DFT results

HfSiO4 [I41/amd], P on Si's site next to Ti on Hf's site, charge -1, spin 1, about Cs symmetry, nucleus: Ti with 7 O at 2.13 to 2.46 Å, part of the defect and with the most spin by r²SCAN on HSE06 geometries => net spin on the atom (in its Voronoi cell) 1.694 electrons
m-HfO2, F_O–In_Hf, charge -2, on the O site with 3 Hf at 2.04 to 2.14 Å, atom: In with 4 O at 2.13 to 2.70 Å, part of the defect by PBEsol ΔSCF on r²SCAN geometries (remark: such values missed their lab check, which had only other elements) => core-level In 3d binding-energy shift (relative to In on Hf's site at charge -1) -0.53 eV
MgAl2O4 spinel, point defect K_Al by r²SCAN with HSE06 band edges + a polaron self-interaction correction (remark: such peaks were too low in GaN) => emission peak if radiative (electron capture at charge -1) 3.15 eV
clean alpha-Al2O3 (1-102), etch step CH3F(g) → CH3 (on 1 O) + F (on 1 Al) (CH3F breaking its C-F bond), 1.22 nm² cell by r²SCAN+rVV10 (remark: charges from the smooth valence density) => total Bader charge of the atoms that came from the gas (at the transition state) -0.20 e, total Bader charge of the atoms that came from the gas (with the products adsorbed) -0.29 e
Al(CH3)2ClI* dissociation to Al(CH3)2Cl* + I* on the (110) face of Al-terminated D0₂₃ (ZrAl3-type) ZrAl3 by harmonic transition-state theory on rev-vdW-DF2 (remark: this method missed its lab check on barriers; the saddle is mainly another motion than the bond's breaking) => log10 of the forward rate constant in s⁻¹ (200 °C) 9.0, log10 of the forward rate constant in s⁻¹ (300 °C) 9.7, log10 of the forward rate constant in s⁻¹ (400 °C) 10.2, log10 of the backward rate constant in s⁻¹ (300 °C, per site at unit coverages) 5.1
interstitial O2 molecule in a-InGaO with In:Ga = 2:1, at a site beside a void where it rests at charge 0 as a triplet O2 molecule, with O bonded to In at 2.33 Å, In at 2.52 Å, and O bonded to In at 2.64 Å, In at 2.65 Å, Fermi level at the conduction band minimum, against O2 gas by DD-PBE0 (remark: a learned potential made the glass; not checked against measurements, and a related check on crystals missed; without dispersion; one site in one model) => formation energy (charge -1) 0.77 eV, formation energy (charge -2) -0.39 eV
amorphous In-Zn-O with In:Zn = 5:1, O atom (bonded to 2 In and 2 Zn; 3.10 Å from the defect) at an O vacancy with one H 2.8 Å away (charge -1; as H on metal; the missing O was bonded to 2 In and 1 Zn; the metals nearest to the vacant site are In at 1.8 Å, Zn at 1.9 Å, In at 2.5 Å, Zn at 2.7 Å and In at 3.6 Å) by r2SCAN (remark: not checked against measurements; a learned potential made the glass; it may ionize in a larger cell; metals trap two of the electrons, and in HSE06 such forms are almost never as stable as charge +1; without the cell's charged background, about 0.2 eV higher per unit of positive charge; with the core hole its sign may differ) => initial-state O 1s binding-energy shift (relative to its element's mean in the defect-free film) -0.04 eV, initial-state O 1s binding-energy shift (relative to the same atom without the defect) 0.23 eV
(110)-oriented silicon passivated with one hydrogen atom on each topmost atom, ordered monolayer of the alkyne C20H38 (Si-H* + R-C≡CH → Si-CH=CHR*, R = octadecyl), 3.19 molecules per nm², 2 per cell by rev-vdW-DF2 (remark: this kind of calculation missed its lab check; such changes were mostly too negative) => change in work function on coating (the step in the vacuum level, with no band bending) -0.75 eV
cubic Sc2O3 [Ia-3], La migration by the interstitial mechanism, path: the lowest for long-range travel, charge +3 by r2SCAN (remark: a rival form or path lies close; not checked against measurements) => migration volume (positive if pressure raises the barrier) 7.0 Å³, slope of the migration barrier with tensile biaxial strain in the (001) plane (minimum over orientations) -166 meV/%, slope of the migration barrier with tensile biaxial strain in the (001) plane (maximum over orientations) -45 meV/%, slope of the migration barrier with tensile strain under uniaxial stress along [110] (minimum over orientations) -80 meV/%, slope of the migration barrier with tensile strain under uniaxial stress along [110] (maximum over orientations) 20 meV/%
Ni2Si [Pnma, #62], In diffusion by exchange with a vacancy, on Ni's site, paired with a vacancy of Ni, axes b < a < c by PBEsol on r²SCAN geometries (remark: not checked against measurements) => solute-vacancy binding energy (positive if they attract) 0.44 eV
an extra V atom in amorphous Ru50Zr50, relaxed from the largest voids, mean over sites by r2SCAN (remark: a learned potential made the glass) => Bader charge of V (at rest) 0.43 e, Bader volume of V (at rest) 13.6 Å³, magnetic moment of V (at rest) 0.7 μB, distance from V to its nearest atom (at rest) 2.32 Å
amorphous In-Zn-O with In:Zn = 1:3, O atom (bonded to 1 In and 3 Zn; 2.79 Å from the defect) at an O vacancy holding one H (charge -1; as H on metal; the missing O was bonded to 2 In and 1 Zn; nearest metals Zn at 1.9 Å, In at 2.1 Å, In at 2.2 Å, Zn at 2.6 Å and Zn at 2.9 Å) by LAK on r²SCAN geometries (remark: such values missed their lab check; a learned potential made the glass; it may ionize in a larger cell; metals trap two of the electrons, and in HSE06 such forms are almost never as stable as charge +1) => quadrupole coupling C_Q of ¹⁷O 2.82 MHz
GaAs, point defect Pt_i, net spin 1 μB at charge +1 and 0 μB at charge 0 by r2SCAN => mass-weighted displacement ΔQ between the charge states (+1/0) 5.24 amu^½ Å, largest displacement of an atom between the charge states (+1/0) 0.27 Å
hydroxylated α-cristobalite SiO2(101) (single silanols, 4.9 OH/nm²), band of the rock of CH2 bonded to two C (the 4th highest in wavenumber of 5 such; one mode per cell) at the reacting site after the step O-H* + Ir(EtCp)(cod) → O-Ir(cod)* + EtCpH (cod = 1,5-cyclooctadiene), 1.6 nm² cell by rev-vdW-DF2 (remark: not checked against measurements; the product may have lower forms) => infrared intensity (per cell, field normal to the surface) 0.1 km/mol
dissociation of adsorbed Al(C2H5)F into Al(C2H5)* and F* on Al-terminated Ni2Al3(10-11) by RPBE//rev-vdW-DF2 => activation barrier from the adsorbed reactant 0.11 eV
bare Cu2O(111), reaction ZnEt2 → ZnEt* + Et* (dissociative adsorption), 1.24 nm² cell by transition-state theory on r²SCAN+rVV10 (remark: this method missed its lab check on barriers; the reference surface relaxed to a lower form) => log10 of the rate constant of crossing the barrier in s⁻¹ (from the adsorbed state, 100 °C) 7.0, log10 of the rate constant of crossing the barrier in s⁻¹ (from the adsorbed state, 200 °C) 8.4, log10 of the rate constant of crossing the barrier in s⁻¹ (from the adsorbed state, 300 °C) 9.3, log10 of the rate constant of crossing the barrier in s⁻¹ (from the adsorbed state, 400 °C) 10.0
aqueous cleavage of the Ge-Si bond of GeH2-Si on an edge of a ten-atom cage cut from silicon and capped with H, as on a (100) face, with Si elsewhere (a cluster model of SiGe) by F⁻, 3 further explicit waters, etchant at 1 mol/L, direct path with no adduct by ωB97M-V/SMD//B3LYP-D4 (remark: this method missed its lab check; ωB97M-V's barriers for Ge and SiGe are far above those from measured etch rates) => Gibbs energy barrier at 25 °C (largest rise from the reactants or any minimum reached first) 156.7 kJ/mol, log10 of the Eyring rate per bond in s⁻¹ (25 °C, 1 mol/L of etchant) -14.7, log10 of the second-order Eyring rate constant per bond in L mol⁻¹ s⁻¹ (25 °C, dilute limit) -14.7
bare β-Si3N4(0001), intact adsorbed Ta(NMe2)5, coverage 0.67 per nm² by r²SCAN on r²SCAN+rVV10 geometries (remark: the surface is metastable, as it has a lower form; at best metastable, as a reacted form is lower) => shift of the vacuum level by the adsorbate (relative to the adsorbate-free surface) -1.86 eV
β-Ga2O3 [C2/m], Li on Ga's site next to Li on Ga's site, charge -1, spin 1/2, on the Ga site with 4 O at a mean 1.84 Å and the Ga site with 4 O at a mean 1.84 Å, about C2 symmetry, nucleus: Ga with 4 O at 1.83 to 1.86 Å, 1.84 Å from the atom with the most spin, mean of 2 alike by r²SCAN on HSE06 geometries (remark: the isotropic part lacks core polarization; in a test radical the isotropic part was over 25% off the all-electron value) => isotropic ⁶⁹Ga hyperfine coupling a -70.9 MHz, axial ⁶⁹Ga hyperfine coupling b (A∥ = a + 2b) 1.41 MHz
NiSi [Pnma, #62], bismuth impurity atoms dissolved, rich limits set by the pure elements or spontaneous vacancies, ignoring other compounds by RPBE on r²SCAN geometries (remark: the same calculation in r2SCAN missed its lab check) => equilibrium activation energy of diffusion by Si vacancies, from its most stable site (Ni-rich) 1.26 eV, equilibrium activation energy of diffusion by Si vacancies, from its most stable site (Si-rich) 2.18 eV
fluorinated monoclinic ZrO2(-111), with 18.0 F per nm², ligand transfer F* + TiCl4 → Cl* + TiFCl3, which hands Cl to a top Zr atom (originally bonded to 5 F and 3 O; already with 2 Cl in place of as many F), 1.33 nm² cell by ωB97M-V//r²SCAN+rVV10 (remark: not checked against measurements; other bonds change too; the starting surface has a lower form; the surface is metastable, as it has a lower form) => adsorption energy before reaction (negative if bound) -1.21 eV
bare Mo(110), band of the bend of CH bonded to two C and two Mo (the 7th highest in wavenumber of 7 such; 3 modes per cell) at the reacting site before the step C5H5* + H* → CpH (earlier: CpH dissociates at a bond to H), 1.1 nm² cell by rev-vdW-DF2 (remark: such values missed their lab check in r2SCAN+rVV10) => harmonic wavenumber (intensity-weighted mean) 749 cm-1
F⁻-induced Al–N bond scission in the AlN model cluster Al(OH)F(H2O)-NHAl(OH)2(H2O) in water, 3 further explicit waters, etchant at 1 mol/L, a path on which the metal first binds the new group by ωB97M-V/C-PCM//B3LYP-D4 (remark: this method missed its lab check; the change with temperature is unreliable; the metal has fewer neighbors than in many solids, so may react far more easily than its film; the metal may hold too few waters; ωB97M-V's barriers on metals are below measured ones; forms with a further bridge, which can be much lower, were left out) => log10 of the Eyring rate per bond in s⁻¹ (80 °C, 1 mol/L of etchant) 7.5
single Y adatom on the Ru(10-10) surface by transition-state theory on r²SCAN+rVV10 with PBEsol's prefactor (remark: this method missed its lab check on barriers; the slab's magnetism may be an artefact; only a scale, as the barrier is under 3 kT) => rate per path of hopping in the easiest direction (25 °C) 5.2e+10 s⁻¹, rate per path of hopping in the easiest direction (100 °C) 9.3e+10 s⁻¹, rate per path of hopping in the easiest direction (250 °C) 1.8e+11 s⁻¹, rate per path of hopping in the easiest direction (400 °C) 2.6e+11 s⁻¹
CH3C(O)O(ads) → CH2C(O)O(ads) + H(ads) on the Ir(100) surface by rev-vdW-DF2 (remark: not checked against measurements) => reaction energy (each species adsorbed separately) -0.09 eV
1T-HfS2, point defect Ba_Hf by DD-RSH-CAM => transition level above valence band (+2/0) 0.84 eV, transition level below conduction band (+2/0) 1.22 eV
amorphous Zr2Al2O7, one N2 molecule by PBE0-D3(BJ) on r²SCAN+rVV10 geometries (remark: not checked against measurements; a learned potential made the glass; for the intact gas, which may also react with the glass) => solution energy at the lowest site (from the free gas, negative if bound, median over 5 cells) 1.27 eV
gas-phase ion-pair formation e⁻ + La(NH2)(NMe2)2 → La(NMe2)2⁺ + NH2⁻ + e⁻ by B2GP-PLYP-D3(BJ)//ωB97X-D3(BJ) (remark: not checked against measurements) => thermochemical threshold energy at 0 K 7.90 eV
H interstitial near the Si(001) interface with Al2O3, 0.0 Å into the amorphous Al2O3 from interface 2, the lower (001) face of Si against Al2O3, bonded to 1 Si at charge +1, bonded to 1 Si at charge -1, Fermi level at the VBM of Si, against H2 molecules by HSE06 (remark: one site in one model; its rebonding leaves an atom further out short of a bond; not checked against measurements) => formation energy (charge 0) 1.32 eV
AlN, Ge_Al–Ge_Al, charge +1, spin 1/2, about Cs symmetry, nucleus: Ge with 4 N at 1.82 to 1.89 Å, part of the defect, 3.22 Å from the atom with the most spin by PBEsol on HSE06 geometries (remark: this charge is never the stable one) => quadrupole coupling eQVzz/h of ⁷³Ge -8.16 MHz, net spin on the atom (in its Voronoi cell) 0.019 electrons
bare Pd(111), ordered monolayer of the carboxylic acid C19H38O2 (R-COOH → RCOO* + ½ H2, R = octadecyl), 5.09 molecules per nm², 1 per cell by rev-vdW-DF2 (remark: this kind of calculation missed its lab check; r2SCAN+rVV10's magnetism here may be an artefact) => monolayer thickness (from the uncoated surface's top atom to the molecules', not counting H) 22.7 Å
initially adsorbate-free p(2×2) buckled-dimer Si0.5Ge0.5(100), bearing 4.9 adsorbed H atoms per nm², reaction H(g) → H(surface), 1.23 nm² cell by rev-vdW-DF2//r²SCAN+rVV10 (remark: r2SCAN+rVV10 missed its lab check on metals; one random arrangement of the alloy) => mean reaction energy (from zero up to this coverage) -3.08 eV